Calculated properties

When tetragonal P42/nmc HfO2 with Sc and Mo substituting 12.5% and 6.25% of the cations, respectively (0 GPa, Hf26Sc4Mo2O64 quasirandom supercell, single configuration) is calculated with r2SCAN+rVV10 (remark: the tetragonal cell is distorted, and is tetragonal only on average), the O effective coordination number is 3.2 and the mean bond length around O is 2.107 Å. When scandium and phosphorus co-doped HfO2, antipolar orthorhombic phase (Pbca), at 6.25% and 6.25% of cation sites, respectively (0 GPa, Hf28Sc2P2O64 quasirandom supercell, single configuration) is calculated with r2SCAN+rVV10, the O effective coordination number is 3.1 and the mean bond length around O is 2.049 Å. We ran r2SCAN+rVV10 on ZrO2:(Sc,Mo) in the polar Pca2₁ phase, on 12.5% and 6.25% of cation sites respectively (0 GPa, Zr26Sc4Mo2O64 quasirandom supercell, single configuration) and found that its O effective coordination number is 3.2 and its mean bond length around O is 2.114 Å. We ran r2SCAN+rVV10 on monoclinic P21/c Hf0.25Zr0.75O2 with 3.12% cation-site Ba doping and 1.56% of O sites vacant for charge compensation (0 GPa, Zr24Hf7BaO63 quasirandom supercell, single configuration) and found that its O effective coordination number is 3.4 and its mean bond length around O is 2.138 Å. When HfO2:(Y,Mo) in the polar Pca2₁ phase, on 12.5% and 6.25% of cation sites respectively (0 GPa, Hf26Y4Mo2O64 quasirandom supercell, single configuration) is calculated with r2SCAN+rVV10, the O effective coordination number is 3.2 and the mean bond length around O is 2.114 Å. We ran r2SCAN+rVV10 on the polar Pca2₁ phase of Hf0.5Zr0.5O2 with 6.25 cat.% Sr and compensating vacancies on 3.12% of O sites (polar-phase (111) in-plane lattice, ε_∥ = -2%, this phase in its lowest-energy epitaxial orientation, single quasirandom Hf15Zr15Sr2O62 supercell) and found that its O effective coordination number is 3.3 and its mean bond length around O is 2.121 Å.